Calculated properties

Task: estimate the r2SCAN+rVV10 result for the reaction O-H* + Ru(PhEt)(Et-chd) → O-Ru(Et-chd)(PhEt·H)* (Ru(PhEt)(Et-chd) = (1-ethyl-1,4-cyclohexadiene)(ethylbenzene)ruthenium) on amorphous SiO2 with 4.1 OH per 100 Å² of surface (1.45 nm² supercell) (remark: not checked against measurements; one patch of a glass that a learned potential made; the slab has a lower form).
Answer: reaction energy from the separated reactants to the adsorbed products -0.92 eV

Task: estimate the HSE06-D3(BJ)//r2SCAN+rVV10 result for the reaction H* + H* → H2(g) (recombinative desorption) at two neighbouring top atoms (N-H and N-H) on H-covered (000-1) surface of AlN (H coverage of 3/4 monolayer, surface supercell of 1.00 nm²) (remark: not checked against measurements; the path was followed in a higher electronic state).
Answer: reaction energy, final state = products on the surface before desorption 5.10 eV and E_des (product) 0.08 eV

Task: estimate the rev-vdW-DF2 result for the reaction MoH2Cp2* → MoH2(cyclo[CCHCHCHCH])(Cp)* + H* on Si-terminated hexagonal MoSi2(10-11) (remark: this method puts whole depositions too far uphill).
Answer: energy change of the surface reaction, each species adsorbed on its own -1.47 eV

Q: What does rev-vdW-DF2 give for the reaction AlH2I* → AlH2* + I* on Mo(110) (remark: this method puts whole depositions too far uphill; a bond is so stretched that an adsorbate may be little more than its pieces)?
A: The energy change of the surface reaction, each species adsorbed on its own is -0.20 eV.

Task: estimate the rev-vdW-DF2//r2SCAN+rVV10 result for the reaction [C6H5N]H* + HfCpCl3 → [C6H5N]Hf(C5H5)Cl2* + HCl (HfCpCl3 = trichloro(cyclopentadienyl)hafnium) at a full inhibitor layer of aniline (bound by aniline → C6H6N* + ½ H2; 1.9 per nm²) on pristine Ru(0001) (1.57 nm² supercell) (remark: not checked against measurements; other bonds change too).
Answer: ΔEr for non-interacting reactants going to non-interacting products -0.77 eV

Task: estimate the optB88-vdW//rev-vdW-DF2 result for the reaction N(CH3)2* → CH3NCH2* + H* on Si-terminated TaSi2(10-12) (remark: not checked against measurements).
Answer: energy change of the surface reaction, each species adsorbed on its own 0.22 eV

Task: estimate the r2SCAN+rVV10//rev-vdW-DF2 result for the reaction Sc(CH3C(O)CHC(CH2)O)(acac)* → Sc(acac)* + CH3C(O)CHC(CH2)O* on Al/Sc-terminated Al3Sc(111) (acac: acetylacetonate) (remark: this method puts whole depositions too far uphill).
Answer: energy change of the surface reaction, each species adsorbed on its own 0.66 eV

Q: What does RPBE//rev-vdW-DF2 give for the surface reaction CH3NHC_ads → CH2NHC_ads + H_ads on single-crystal Ir(111) (remark: not checked against measurements)?
A: The energy change of the surface reaction, each species adsorbed on its own is 0.74 eV.

Q: What does r2SCAN+rVV10//rev-vdW-DF2 give for the decomposition of adsorbed Al(Me-amd)Cl2 into adsorbed Al(Me-amd)Cl and one chlorine adatom on the Al/Co-terminated (110) surface of CoAl (Me-amd: N,N'-dimethylacetamidinate) (remark: this method puts whole depositions too far uphill; the slab's lower magnetic state isn't used)?
A: The energy change of the surface reaction, each species adsorbed on its own is -0.19 eV.

Q: What does optB88-vdW//r2SCAN+rVV10 give for the reaction Si(nPr)Cl3 → Si(nPr)Cl2* + Cl* (Si(nPr)Cl3 = trichloro(propyl)silane) on pristine Cu(111) (0.88 nm² supercell) (remark: not checked against measurements)?
A: The reaction energy from the separated reactants to the adsorbed products is -1.13 eV.

Task: estimate the r2SCAN+rVV10//rev-vdW-DF2 result for the reaction Al(C2H5)(hfac)* → Al(hfac)* + C2H5* on Al-terminated θ-CuAl2(001) (hfac: hexafluoroacetylacetonate) (remark: this method puts whole depositions too far uphill).
Answer: energy change of the surface reaction, each species adsorbed on its own 0.87 eV

Q: What does RPBE//r2SCAN+rVV10 give for the reaction N-H* + HfI4 → N-HfI3* + HI (first ligand exchange) on β-Si3N4(0001) with 6.0 NH2 and 6.0 NH per nm² (1.50 nm² cell) (remark: not checked against measurements)?
A: The energy change on going from the separated reactants to the separated products is 0.90 eV, the ΔE_rxn from the separated reactants to the separated products, at the most favourable site found is 0.49 eV, the E(adsorbed products) − E(separated reactants), before desorption is 0.95 eV and the E_des (product) is -0.06 eV.

Q: What does r2SCAN+rVV10 give for the reaction Si-O + HCl → Si-Cl + H-O of one molecule with one Si-O bond in amorphous SiOC (9 at.% C, no H, modeled as Si42C10O64) (one typical bond, r = 1.66 Å, θ(Si–O–Si) = 129°, nearest neighbors of attacked Si: 3 O and 1 C, of leaving O: 2 Si) (remark: this method missed its lab check on reaction energies; the glass is a bond-switching model)?
A: The reaction energy relative to the gas-phase molecule and the pristine glass (negative = exothermic) is 1.23 eV.

Task: estimate the rev-vdW-DF2//r2SCAN+rVV10 result for the reaction [C2H5O]* + MoCl5 → Cl* + [C2H5O]MoCl4 at a full inhibitor layer of ethanol (bound by EtOH + OH* → C2H5O* + H2O; 5.4 per nm²) on amorphous Al2O3 with 7.2 OH per 100 Å² of surface (1.11 nm² supercell) (remark: not checked against measurements; one patch of a glass that a learned potential made; the slab has a lower form).
Answer: ΔEr for non-interacting reactants going to non-interacting products -0.41 eV

Q: What does rev-vdW-DF2 give for the reaction BCl* → B* + Cl* on W(110) (remark: not checked against measurements)?
A: The energy change of the surface reaction, each species adsorbed on its own is -0.56 eV.

Q: What does optB88-vdW//rev-vdW-DF2 give for the surface reaction Al(CH3)2(ads) + RhF6(ads) → Al(CH3)2F(ads) + RhF5(ads) on Rh(111) (remark: this method puts whole depositions too far uphill)?
A: The energy change of the surface reaction, each species adsorbed on its own is -2.51 eV.

Q: What does RPBE//r2SCAN+rVV10 give for the etch step *ReO + *O → ReO2(g) (the Re is an adatom, and takes O from the terrace) on Re(0001) whose terrace holds 1.0 O atoms per nm² (1.05 nm² surface cell) (remark: not checked against measurements)?
A: The ΔEr for forming the adsorbed products, before they desorb is 0.42 eV and the reaction energy to the most stable adsorbed product state found is -0.16 eV.

Q: What does PBE0-D3(BJ) on r2SCAN+rVV10 geometries give for the reaction Si-O + HF → Si-F + H-O of one molecule with one Si-O bond in amorphous Hf2Si2O5N2 (at one 1.64 Å bond picked for a low transition state and for a low product, with the attacked Si bonded to 3 O and 1 N, and the leaving O to 1 Si and 2 Hf at angles of 90° and 138° to the bond) (remark: the same calculation in r2SCAN+rVV10 missed its lab check on reaction energies; a learned potential made the glass; other bonds change too; the search is unsure in glasses with a metal; the attacked bond doesn't fully break)?
A: The reaction energy relative to the gas-phase molecule and the pristine glass (negative = exothermic) is -0.83 eV.

Task: estimate the optB88-vdW//rev-vdW-DF2 result for scission of Si3H8* into SiH3SiH2SiH2* and H* on the (011) face of PtSi terminated by Si (axes b < a < c) (remark: not checked against measurements).
Answer: energy change of the surface reaction, each species adsorbed on its own -1.32 eV

Q: What does rev-vdW-DF2 give for Ti–ligand bond breaking in Ti(CH3CH(CH3)O)(NH2)* to produce Ti(NH2)* + CH3CH(CH3)O* on the N/Ti-terminated TiN(100) slab (remark: this method puts whole depositions too far uphill)?
A: The energy change of the surface reaction, each species adsorbed on its own is 1.82 eV.

Q: What does r2SCAN+rVV10 give for the reaction Hf(NEtMe)4 → HfC12H32N4(H)* (in which the surface's O-H bond parts, with what it took from the surface in brackets; Hf(NEtMe)4 = tetrakis(ethylmethylamido)hafnium) at a full inhibitor layer of butylphosphonic acid (bound by BuPO3H2 + OH* → PC4H10O3* + H2O; 3.3 per nm²), less one molecule per cell, on amorphous HfO2 with 6.7 OH per 100 Å² of surface (1.19 nm² supercell) (remark: not checked against measurements; one patch of a glass that a learned potential made)?
A: The reaction energy from the separated reactants to the adsorbed products is -1.97 eV.

Q: What does RPBE//r2SCAN+rVV10 give for the etch step (*Si)3Si• + BCl3(g) → (*Si)3SiCl + BCl2(g) (the dangling bond taking Cl from BCl3) on H-Si(111) surface with each top Si atom singly terminated (1.15 nm² surface cell) (remark: not checked against measurements)?
A: The ΣE(isolated products) − ΣE(isolated reactants) is 0.93 eV, the reaction energy ΔEr (free reactants to adsorbed products, desorption excluded) is 1.05 eV and the energy required to desorb the volatile reaction product is -0.11 eV.

Task: estimate the RPBE//rev-vdW-DF2 result for the reaction Ru(acac)2* + H* → Ru(acac)* + Hacac* on Ru/Si-terminated CsCl-type RuSi(110) (Hacac: acetylacetone (enol), acac: acetylacetonate) (remark: this method puts whole depositions too far uphill).
Answer: energy change of the surface reaction, each species adsorbed on its own -0.42 eV

Task: estimate the r2SCAN+rVV10 result for the reaction Si-Si + H2O → Si-OH + H-Si of one molecule with one Si-Si bond in a-SiO_x with x = 1.5 (simulation cell: Si44O66) (minimum from a search over such bonds) (remark: this method missed its lab check on reaction energies; the glass is a bond-switching model).
Answer: reaction energy relative to the gas-phase molecule and the pristine glass (negative = exothermic) -1.50 eV